First-principles data

| compound | symmetry | case | theory | result |
|---|---|---|---|---|
| Ca3Mg2Pd4 | C2/m | - | DFT-r2SCAN | Im ε_inter at ħω = 0.5 eV 69; Im ε_inter at ħω = 0.75 eV 35; Im ε_inter at ħω = 1 eV 19; Im ε_inter at ħω = 1.25 eV 12; Im ε_inter at ħω = 1.5 eV 9.2; Im ε_inter at ħω = 2 eV 8.3 |
| YSc2Mg | Immm | - | DFT-r2SCAN | N(E_F) 1.29 per eV per atom |
| CdZnTe2 | I-42d | - | r2SCAN+rVV10 | elastic modulus c11 63.3 GPa; elastic modulus c12 39.7 GPa; elastic modulus c13 39.5 GPa; elastic modulus c33 60.7 GPa; elastic modulus c44 25.6 GPa; elastic modulus c66 25.6 GPa |
| C20H14Te2 | C2/c | - | r2SCAN+rVV10 | electron effective mass 6.40 m_0 |
| Ba3Ta2Se8 | P2 | - | r2SCAN+rVV10 | conduction-band density-of-states effective mass 0.47 m_0; effective density of states in the conduction band at 300 K 8.2e+18 cm⁻³; energy separation between the two lowest conduction bands 0.36 eV; effective mass of holes 0.86 m_0; effective hole mass for density of states calculations 0.87 m_0; hole effective density of states (Nv) at 300 K 2e+19 cm⁻³ |
| Ca2AuSb | Amm2 | - | r2SCAN+rVV10 | ħω_p 1.24 eV; v_F,rms 2.21 ×10⁵ m/s; ρλ 78.3 ×10⁻¹⁶ Ω m²; minimum plasma energy ħω_p 0.86 eV; ħω_p (max) 1.49 eV; ρ × λ (best axis) 61.9 ×10⁻¹⁶ Ω m² |
| PdTeSe | Pmn21 | - | DFT-r2SCAN | Im ε_inter at ħω = 3 eV 8.7; Im ε_inter at ħω = 5 eV 6.1 |
| YAu2Sn | Fm-3m | - | DFT-r2SCAN | unscreened free-electron (Drude) plasma energy 6.72 eV; ħω of the lowest plasmon 12.57 eV; plasmonic FOM (−Re ε/Im ε) at 633 nm 1.2; solar absorptance α_s (opaque) 29 %; luminous transmittance of a 10 nm thick film 30 %; mean imaginary part of the interband dielectric function from 800 to 2500 nm 35 |
| YScMg4 | F-43m | - | DFT-r2SCAN | σ_abs/V for a small spherical nanoparticle in water at λ = 400–700 nm 22 μm²/μm³; σ_abs/V for a small spherical nanoparticle in water at λ = 700–1350 nm 7.5 μm²/μm³ |
| Na2PtH8 | C2/m | - | r2SCAN shifted to the HSE06 gap | RI at 589 nm (almost normal to the bc plane) 1.83; index of refraction for b-polarized light (589 nm) 1.88; n(589 nm) at 3° from c 1.91 |
| Mg3Pd12Sb | P4/mmm | Mössbauer hyperfine parameters of 121Sb | DFT-r2SCAN | Sb isomer shift relative to InSb 0.20 mm/s; Sb quadrupole interaction eQV_zz -0.46 mm/s; V_zz(Sb) 1.06 ×10²¹ V/m²; η_Q(Sb) 0.00 |
| CrRh2Pd | P4/mmm | - | DFT-r2SCAN | number of electrons in occupied 3d states per Cr atom 4.9; band center ε_3d − E_F of occupied Cr states -2.18 eV; number of electrons in occupied 4d states per Rh atom 8.3; band center ε_4d − E_F of occupied Rh states -2.72 eV; number of electrons in occupied 4d states per Pd atom 9.3; band center ε_4d − E_F of occupied Pd states -2.97 eV |
| Zr5CoPt2 | Pbam | - | DFT-r2SCAN | ħω_p 2.63 eV; v_F,rms 2.48 ×10⁵ m/s; ρλ 19.1 ×10⁻¹⁶ Ω m²; minimum plasma energy ħω_p 2.01 eV; ħω_p (max) 3.26 eV; ρ × λ (best axis) 13.4 ×10⁻¹⁶ Ω m² |
| SrIr4Ga6 | P-6m2 | - | DFT-r2SCAN | nearest-neighbour Ir–Ga distance 2.55 Å; nearest-neighbour Sr–Ga distance 3.16 Å |
| TlCr3S5 | C2/m | - | r2SCAN shifted to the HSE06 gap | n(589 nm) at 24° from c 3.25; refractive index at 589 nm for light polarized at 56° to a 3.36; index of refraction for b-polarized light (589 nm) 3.49 |
| BaGa2Te2Se2 | Cccm | - | DFT-HSE06 | calculated E_g^dir 1.92 eV; bandgap calculated with spin–orbit coupling (SOC) 1.69 eV; calculated direct gap E_g,dir with spin-orbit coupling included 1.86 eV |